{"compound": "hexagonal RbAmO2", "space_group": "P6_3/mmc", "method": "DFT-r2SCAN", "minimum Am–O interatomic distance [angstrom]": 2.39, "minimum Rb–O interatomic distance [angstrom]": 2.95}
{"compound": "monoclinic AgMnCl5", "space_group": "Cc", "method": "r2SCAN+U+rVV10", "Néel temperature [K]": 70, "MFA critical temperature T_c [K]": 128, "Curie–Weiss θ [K]": -120}
{"compound": "orthorhombic CsSr2OsO5", "space_group": "Immm", "method": "DFT-r2SCAN", "number of 5p electrons per cesium atom in filled states": 5.9, "band center ε_5p − E_VBM of occupied Cs states [eV]": -8.10, "number of 5d electrons per osmium atom in filled states": 5.3, "band center ε_5d − E_VBM of occupied Os states [eV]": -4.16, "number of 2p electrons per oxygen atom in filled states": 5.1, "band center ε_2p − E_VBM of occupied O states [eV]": -3.04}
{"compound": "orthorhombic Sr2Bi2O5", "space_group": "Ima2", "method": "DFT-r2SCAN", "ΔH_f [eV/atom]": -2.01}
{"compound": "tetragonal Li2Ti2Pt2GaAl", "space_group": "P-4m2", "method": "DFT-HSE06", "computed E_gap [eV]": 1.68}
{"compound": "orthorhombic NbIr6Zn5", "space_group": "Cmmm", "method": "DFT-r2SCAN", "mean imaginary part of the interband dielectric function from 800 to 2500 nm": 22}
{"compound": "monoclinic Cs3RbCd2Pb2", "space_group": "Pm", "method": "DFT-r2SCAN", "number of 6s electrons per lead atom in filled states": 1.8, "band center ε_6s − E_VBM of occupied Pb states [eV]": -7.86, "number of 6p electrons per lead atom in filled states": 3.9, "band center ε_6p − E_VBM of occupied Pb states [eV]": -0.88}
{"compound": "Pt2Ga2Al", "space_group": "P-3m1", "method": "DFT-r2SCAN", "reflectance at a wavelength of 450 nm [%]": 49, "reflectance at a wavelength of 550 nm [%]": 42, "reflectance at a wavelength of 633 nm [%]": 42, "reflectance at a wavelength of 650 nm [%]": 42}